B2GP-PLYP-D3(BJ)//ωB97X-D3(BJ) run on gaseous PtBr2, name: platinum dibromide (remark: the singlet is spin-contaminated, so the true gap is probably about twice this) finished: E(singlet) − E(triplet) = 0.24 eV
r²SCAN+rVV10 run on orthorhombic antipolar polymorph of ZrO2 with Pbca symmetry, epitaxially strained to the (001) plane of the polar phase at +3% biaxial strain, in its own lowest-energy orientation finished: volume/cation = 34.71 Å3, σin-plane, mean (+ tensile, − compressive) = 10.9 GPa
CCSD(T) with measured sublimation enthalpies run on reaction Rh(CH2CHCH2)(CO)2(g) + 1/2 NH3(g) → Rh(s) + 5/6 CH3CHCH2(g) + 1/2 HCN(g) + 2 CO(g) + 1/2 H2(g) finished: reaction enthalpy ΔH at T = 298 K = 0.83 eV
r2SCAN run on a-InGaZnO (In:Ga:Zn = 3:2:1), O atom (bonded to 3 In; 3.20 Å from the defect) at an O vacancy (charge +2; the missing O was bonded to 2 In and 1 Ga; nearest metals In at 2.2 Å, Ga at 2.3 Å, In at 2.6 Å, In at 3.0 Å and Ga at 3.4 Å) (remark: such values missed their lab check; a learned potential made the glass; the sign means little, as η is near 1) finished: ¹⁷O quadrupolar coupling constant C_Q = -4.84 MHz, quadrupolar asymmetry parameter ηQ = 1
r²SCAN-D4//PBE0-D3(BJ) run on the gas-phase reaction Te(iPr)2 + H2O → Te(iPr)(OH) + C3H8 (remark: not checked against measurements; the barrier from the reactants' complex may be much higher) finished: enthalpy of activation, ΔH‡, at T = 298 K for a single step, with separated reactants as the zero of enthalpy = 215.5 kJ/mol
CCSD(T)//ωB97X-D3(BJ) run on the gas-phase dissociative electron attachment e⁻ + AlH(OiPr) → AlH⁻ + OiPr (remark: not checked against measurements) finished: thermodynamic threshold (T = 0 K) = 3.32 eV
PBEsol run on zinc blende ZnO with Mg on 41.7% of the cation sites, stress-free, one quasi-random Zn28Mg20O48 cell (remark: not checked against measurements) finished: ΔE vs. wurtzite (B4) = 27.8 meV per formula unit
a collision-limit estimate on ωB97M-V//PBE0-D3(BJ) run on the gas-phase reaction InCl(OiPr)2 → In(OiPr)2 + Cl (remark: not checked against measurements) finished: log₁₀ of the upper-bound high-pressure-limit rate coefficient in s⁻¹ at 200 °C = -24.8, log₁₀ of the upper-bound high-pressure-limit rate coefficient in s⁻¹ at 300 °C = -17.5, log₁₀ of the upper-bound high-pressure-limit rate coefficient in s⁻¹ at 400 °C = -12.4
PBEsol ΔSCF on r²SCAN+rVV10 geometries run on RuAl(110) (clean surface), Hf atom (in Cl3Hf; bonded to 3 Cl, and to 2 Ru and Al of the surface) of reacted HfCl4 (split into Cl3Hf (on Al and Ru) and Cl (on Al and Ru)), surface coverage 1.00 nm⁻² (remark: its lab check passed, but had no case like this; its calibration, in a metal, may not carry over; other products may be lower; less sure for a transition metal in a compound) finished: Hf 4f7/2 XPS peak position on a Fermi-referenced binding-energy scale calibrated with one measured line = 15.37 eV
ωB97M-V//ωB97X-D3(BJ) run on the gas-phase dissociation Hf(MeCp)(NMe2)3⁺ → Hf(MeCp)(NMe2)2⁺ + NMe2 (remark: not checked against measurements) finished: 0 K dissociation energy = 2.37 eV
HSE06-D3(BJ)//r²SCAN+rVV10 run on α-cristobalite SiO2(101) with 4.9 single Si-OH groups per nm², reaction O-SiMe3* + GaMe3 → O-GaMe2* + SiMe4 (inhibitor's displacement; following O-H* + SiMe3(NMe2) → O-SiMe3* + HNMe2; the grafted Si is bonded to one O of the surface), 1.63 nm² supercell (remark: not checked against measurements) finished: adsorption energy before reaction (negative if bound) = -0.89 eV, reaction energy from separated reactants to separated products = 0.08 eV, reaction energy ΔE, separated reactants → separated products, at the most favorable site found = -0.07 eV, ΔE_rxn from the separated reactants to the adsorbed products, prior to desorption = -0.43 eV, energy cost of desorbing the gaseous product from the surface = 0.51 eV
RPBE//rev-vdW-DF2 run on the reaction CH3CH(CH3)CH3* → CH3C(CH3)CH3* + H* on Ru(10-15) (remark: not checked against measurements) finished: energy change of the surface reaction, each species adsorbed on its own = 0.08 eV